formula	symmetry	method	result
TaOF3	Cmcm	r²SCAN+rVV10	layer height h from lowest to highest nucleus 3.65 angstrom; bulk layer spacing d 4.10 angstrom; shortest distance between atoms in adjacent layers 2.82 angstrom
VTe$_{2}$	C2/m	r²SCAN+rVV10	layer height h from lowest to highest nucleus 3.42 angstrom; bulk layer spacing d 6.49 angstrom; shortest distance between atoms in adjacent layers 3.82 angstrom
ScAgP$_{2}$Se$_{6}$	P$\bar{3}$1c	r²SCAN+rVV10	layer height h from lowest to highest nucleus 3.51 angstrom; lattice strain on going from bulk to free-standing monolayer 0.0 %; bulk layer spacing d 6.71 angstrom; shortest distance between atoms in adjacent layers 3.82 angstrom
NiCa$_{2}$	Pnma	r²SCAN+rVV10	layer height h from lowest to highest nucleus 4.59 angstrom; bulk layer spacing d 7.25 angstrom; shortest distance between atoms in adjacent layers 3.95 angstrom
Zr3SeCl7	P3m1	r²SCAN+rVV10	layer height h from lowest to highest nucleus 3.42 angstrom; lattice strain on going from bulk to free-standing monolayer 0.2 %; bulk layer spacing d 6.19 angstrom; shortest distance between atoms in adjacent layers 3.52 angstrom
Ni2MnSe3	P21/m	r²SCAN+rVV10	layer height h from lowest to highest nucleus 3.28 angstrom; bulk layer spacing d 5.96 angstrom; shortest distance between atoms in adjacent layers 3.54 angstrom
Mn$_{3}$Cl$_{7}$F	Cm	r²SCAN+U+rVV10	layer height h from lowest to highest nucleus 2.88 angstrom; lattice strain on going from bulk to free-standing monolayer 0.0 %; bulk layer spacing d 5.66 angstrom; shortest distance between atoms in adjacent layers 3.47 angstrom
MoO$_{9}$HS$_{2}$	P2$_{1}$/c	r²SCAN+U+rVV10	layer height h from lowest to highest nucleus 8.07 angstrom; bulk layer spacing d 8.19 angstrom; shortest distance between atoms in adjacent layers 2.80 angstrom